DFT results

AlClI3* → AlClI2* + I* on Al/Sc-terminated Al3Sc(111)
functional: harmonic transition-state theory on r2SCAN+rVV10//rev-vdW-DF2
remark: the same calculation in rev-vdW-DF2 missed its lab check on barriers; further bonds break past the saddle
log10 of the forward rate constant in s⁻¹ at 200 °C: 10.1
log10 of the forward rate constant in s⁻¹ at 300 °C: 10.5
log10 of the forward rate constant in s⁻¹ at 400 °C: 10.8
base-10 logarithm of the per-site reverse rate constant in s⁻¹ at 300 °C and unit coverages: 2.8

SiH2OC(CH3)(CHC(CH3)(O))(a) → SiHOC(CH3)(CHC(CH3)(O))(a) + H(a) on iridium(211)
functional: harmonic transition-state theory on optB88-vdW//rev-vdW-DF2
remark: the same calculation in rev-vdW-DF2 missed its lab check on barriers; a pose with a barely broken bond is lower; the saddle is mainly another motion than the bond's breaking
log10 of the forward rate constant in s⁻¹ at 200 °C: 9.9
log10 of the forward rate constant in s⁻¹ at 300 °C: 10.4
log10 of the forward rate constant in s⁻¹ at 400 °C: 10.7

surface reaction CH3CH2C(C)O(ads) + O(ads) → CH3CHC(C)O(ads) + OH(ads) on Ru(10-15)
functional: harmonic transition-state theory on rev-vdW-DF2
remark: this method missed its lab check on barriers
lg(k_f/s⁻¹) at 200 °C, site-normalised, unit coverages: -0.2
lg(k_f/s⁻¹) at 300 °C, site-normalised, unit coverages: 2.1
lg(k_f/s⁻¹) at 400 °C, site-normalised, unit coverages: 3.7
base-10 logarithm of the per-site reverse rate constant in s⁻¹ at 300 °C and unit coverages: 2.1

CH3I(a) → CH3(a) + I(a) on the Mo(111) facet
functional: harmonic transition-state theory on r2SCAN+rVV10//rev-vdW-DF2
remark: the same calculation in rev-vdW-DF2 missed its lab check on barriers
log10 of the forward rate constant in s⁻¹ at 200 °C: 11.8
log10 of the forward rate constant in s⁻¹ at 300 °C: 11.9
log10 of the forward rate constant in s⁻¹ at 400 °C: 11.9
base-10 logarithm of the per-site reverse rate constant in s⁻¹ at 300 °C and unit coverages: -8.8
log10 of the reactive sticking coefficient at 300 °C: 0.0

elementary step RuH(PF3)* → Ru(PF3)* + H* on the Ru/Si-terminated (110) surface of RuSi in the CsCl structure type
functional: harmonic transition-state theory on rev-vdW-DF2
remark: this method missed its lab check on barriers
log10 of the forward rate constant in s⁻¹ at 200 °C: 7.3
log10 of the forward rate constant in s⁻¹ at 300 °C: 8.4
log10 of the forward rate constant in s⁻¹ at 400 °C: 9.1
base-10 logarithm of the per-site reverse rate constant in s⁻¹ at 300 °C and unit coverages: 12.1

surface reaction WBr2_ads + H_ads → WBr_ads + HBr_ads on Si-terminated tetragonal WSi2(112)
functional: harmonic transition-state theory on rev-vdW-DF2
remark: this method missed its lab check on barriers; only an estimate, as no saddle converged
lg(k_f/s⁻¹) at 200 °C, site-normalised, unit coverages: -2.6
lg(k_f/s⁻¹) at 300 °C, site-normalised, unit coverages: 0.2
lg(k_f/s⁻¹) at 400 °C, site-normalised, unit coverages: 2.2
base-10 logarithm of the per-site reverse rate constant in s⁻¹ at 300 °C and unit coverages: 12.9

BHN(C(CH3)(NCH3))(CH3)* → BN(C(CH3)(NCH3))(CH3)* + H* on the Cu(111) surface
functional: harmonic transition-state theory on r2SCAN+rVV10//rev-vdW-DF2
remark: the same calculation in rev-vdW-DF2 missed its lab check on barriers
log10 of the forward rate constant in s⁻¹ at 200 °C: 11.6
log10 of the forward rate constant in s⁻¹ at 300 °C: 12.0
log10 of the forward rate constant in s⁻¹ at 400 °C: 12.3
base-10 logarithm of the per-site reverse rate constant in s⁻¹ at 300 °C and unit coverages: 10.3

reaction MoO2Cl2* + Si* → MoO2Cl* + SiCl* on Si-terminated hexagonal MoSi2(10-11)
functional: harmonic transition-state theory on r2SCAN+rVV10//rev-vdW-DF2
remark: the same calculation in rev-vdW-DF2 missed its lab check on barriers
lg(k_f/s⁻¹) at 200 °C, site-normalised, unit coverages: -0.3
lg(k_f/s⁻¹) at 300 °C, site-normalised, unit coverages: 2.0
lg(k_f/s⁻¹) at 400 °C, site-normalised, unit coverages: 3.6
base-10 logarithm of the per-site reverse rate constant in s⁻¹ at 300 °C and unit coverages: -0.1

surface reaction SiF2N(CH3)2(a) → N(CH3)2(a) + SiF2(a) over Si-terminated PtSi(011) (axes b < a < c)
functional: harmonic transition-state theory on RPBE//rev-vdW-DF2
log10 of the forward rate constant in s⁻¹ at 200 °C: 6.7
log10 of the forward rate constant in s⁻¹ at 300 °C: 7.8
log10 of the forward rate constant in s⁻¹ at 400 °C: 8.7
base-10 logarithm of the per-site reverse rate constant in s⁻¹ at 300 °C and unit coverages: 5.3

the reaction CH3C(CH2)(CH3)NH2* → CH3C(CH2)2NH2* + H* on Mo/N-terminated β-Mo2N(001)
functional: harmonic transition-state theory on RPBE//rev-vdW-DF2
log10 of the forward rate constant in s⁻¹ at 200 °C: 4.1
log10 of the forward rate constant in s⁻¹ at 300 °C: 5.5
log10 of the forward rate constant in s⁻¹ at 400 °C: 6.6
base-10 logarithm of the per-site reverse rate constant in s⁻¹ at 300 °C and unit coverages: 4.8

surface reaction CHCHCCHC(ads) + O(ads) → CCHCCHC(ads) + OH(ads) on Rh(111)
functional: harmonic transition-state theory on r2SCAN+rVV10//rev-vdW-DF2
remark: the same calculation in rev-vdW-DF2 missed its lab check on barriers; the slab's lower magnetic state isn't used
lg(k_f/s⁻¹) at 200 °C, site-normalised, unit coverages: -4.5
lg(k_f/s⁻¹) at 300 °C, site-normalised, unit coverages: -1.4
lg(k_f/s⁻¹) at 400 °C, site-normalised, unit coverages: 0.8
base-10 logarithm of the per-site reverse rate constant in s⁻¹ at 300 °C and unit coverages: 2.7

CH3F_ad → CH3_ad + F_ad on IrSi (011) (Si-terminated, axes b < a < c)
functional: harmonic transition-state theory on r2SCAN+rVV10//rev-vdW-DF2
remark: the same calculation in rev-vdW-DF2 missed its lab check on barriers; a structure isn't fully relaxed
log10 of the forward rate constant in s⁻¹ at 200 °C: 9.0
log10 of the forward rate constant in s⁻¹ at 300 °C: 9.6
log10 of the forward rate constant in s⁻¹ at 400 °C: 10.1
base-10 logarithm of the per-site reverse rate constant in s⁻¹ at 300 °C and unit coverages: -15.4
log10 of the reactive sticking coefficient at 300 °C: -1.4